DFT results

r²SCAN gives MoCo2NiSi5 in Cm (ε_[001] = +1%, uniaxial) a mean atomic volume of 13.2 Å3/atom.
WC gives PdS2 (palladium disulfide) in Pnnm (+3.6% biaxial strain parallel to (100)) a density of states within about 0.2 eV of the Fermi energy of 0.549 states/eV per atom.
HSE12s predicts that Rh3Ni5 in I-4m2 (remark: doubtful: the cell isn't fully relaxed) has a computed electronic band gap of 0.00 eV.
vdW-DF-cx predicts that Mg4CuGa in I422 (+2.4% biaxial strain parallel to (110)) has a mean atomic volume of 19.8 Å3/atom.
rVV10 predicts that C5H12O4 in I-4 (at 8 gigapascals) has an electron effective mass m* of 0.83 m_e.
r²SCAN gives MnHg3S2Te2 in R-3m a total magnetic moment per atom of 0.60 μ_B/atom.
GGA-PBEsol predicts that VPtGa in Cmcm (-4.5% uniaxial strain along [010], other dimensions held) (remark: doubtful) has an E_strained − E_unstrained of 32.00 meV/atom.
optB86b-vdW predicts that Pd2MnGa in Fm-3m (at 5 GPa) has a computed electronic band gap of 0.00 eV.
vdW-DF-cx gives PoBiBr in P3m1 a heat of formation of -0.65 eV/atom.
MACE-MPA-0 (machine-learned potential) gives zinc-blende indium nitride ([110]–[001] shear strain: +6.75%) an E_strained − E_unstrained of 15.84 meV/atom and a shear stress σs of 4.661 GPa.
r²SCAN predicts that KAgGaBO4 in I-4 has a mean atomic volume of 12.0 Å3/atom.
LAK gives In4AlP2Sb3 in Imm2 an electron effective mass m* of 0.07 m_e.
r²SCAN gives Sn5Ge10Pb in P3m1 a density of states within about 0.4 eV of the Fermi energy of 0.102 states/eV per atom.
WC predicts that CaAuSb in P6_3mc ((10-10)-plane biaxial strain: +2.4%, cell clamped out of plane) has a computed electronic band gap of 0.00 eV.
r2SCAN+D3(BJ) predicts that Sn2TeSe6 in P-31m (fixed Sn2TeS6 cell) has a density of states within about 0.2 eV of the Fermi energy of 0.045 states/eV per atom, a GH of 25.87 GPa, a VRH Young's modulus of 68.05 GPa, a second-order elastic constant C11 of 129.2 GPa, a second-order elastic constant C12 of 55.38 GPa and a second-order elastic constant C13 of 35.18 GPa.
r²SCAN predicts that SrNiCuAu in Pm (+0.5% biaxial strain in the (100) plane) has a unit cell dimension a of 5.722 Å, a cell parameter along the b axis of 4.299 Å, a c-axis lattice parameter of 7.266 Å, a crystal density of 8.035 g/cm³, a mean nearest-neighbour distance of 2.579 Å and a shortest bond length from Au to its first coordination sphere of 2.492 Å.
HISS gives Fe3Sn in P6_3/mmc (+1% axial strain along [1-100] at fixed cross-section) a density of states within about 0.2 eV of the Fermi energy of 0.265 states/eV per atom and a spin polarisation of the electronic states near the Fermi level of -16.04 %.
HSE predicts that Ba2VInAl2S8 in P-42m has a total magnetic moment per atom of 0.14 μ_B/atom.
GGA-PBEsol gives HfN (hafnium nitride) in P6_3/mmc (remark: doubtful) a Fermi velocity averaged over the Fermi surface of 5.080 10⁵ m/s.
rVV10 gives Xe in Im-3m (+2.4% shear strain between [001] and [110]) an E_strained − E_unstrained of 0.565 meV/atom and a shear stress σs of 0.135 GPa.
HSE predicts that Rh2In3 in P-3m1 has a heat of formation of -0.54 eV/atom.
HISS gives Sb2AsTe in C2/m a density of states within about 0.4 eV of the Fermi energy of 0.484 states/eV per atom.
HSE predicts that M'-lutetium tantalate in P2/c has a strong-absorption onset (α = 10 μm⁻¹) of 6.207 eV, a reflectivity at 589 nm of 12.38 %, a real refractive index (589 nm) of 2.086, an extinction coefficient k at 589 nm of 0.000, a real refractive index (193 nm) of 3.010 and an extinction coefficient k at 193 nm of 0.368.
r²SCAN gives Sr3Ta2TiO9 in P-3m1 (ε_[11-20] = -1.6%, uniaxial) a unit cell dimension a of 5.643 Å, a c-axis lattice parameter of 6.964 Å, a crystal density of 7.132 g/cm³, a mean nearest-neighbour distance of 2.144 Å, a shortest bond length from Ti to its first coordination sphere of 1.984 Å and a maximum first-shell bond length around titanium of 2.002 Å.